Calculated properties

Formula, Space group, Case, Method, Result
low quartz (silicon dioxide), -, "C_O-Cu_i complex, charge 0, C1 symmetry, atom: the defect's C, with 2 Si and 1 Cu as neighbours", HSE06 at r2SCAN's lattice, Einstein wavenumber ν̃_E in the stiffest direction with the remaining atoms held fixed 1079 cm^-1
diamond cubic elemental silicon, -, "C_Si-O_i complex, charge 0, Cs symmetry, atom: the defect's C, with 4 Si as neighbours", r2SCAN, Einstein wavenumber ν̃_E in the stiffest direction with the remaining atoms held fixed 635 cm^-1; Einstein wavenumber along the intermediate principal axis (all other atoms fixed) 573 cm^-1; Einstein wavenumber along the softest principal axis (all other atoms fixed) 530 cm^-1
monoclinic hafnium dioxide, No. 14, "C_O-H_i complex, charge +3, at a 3-fold site of O, C1 symmetry, atom: the defect's C, with 1 H, 2 O and 3 Hf as neighbours", r2SCAN, Einstein wavenumber ν̃_E in the stiffest direction with the remaining atoms held fixed 1080 cm^-1; Einstein wavenumber along the intermediate principal axis (all other atoms fixed) 801 cm^-1; Einstein wavenumber along the softest principal axis (all other atoms fixed) 747 cm^-1
4H-carborundum, -, "F_C-Ti_Si complex, 4H polytype, charge -1, C1 symmetry, atom: the defect's F, with 1 Si and 1 Ti as neighbours", PBEsol at r2SCAN's lattice, Einstein wavenumber ν̃_E in the stiffest direction with the remaining atoms held fixed 676 cm^-1
beta-trisilicon tetranitride, -, "B_Si-Si_N complex, charge +2, C1 symmetry, atom: the defect's B, with 3 N and 1 Si as neighbours", r2SCAN, Einstein wavenumber ν̃_E in the stiffest direction with the remaining atoms held fixed 1036 cm^-1; Einstein wavenumber along the intermediate principal axis (all other atoms fixed) 827 cm^-1; Einstein wavenumber along the softest principal axis (all other atoms fixed) 584 cm^-1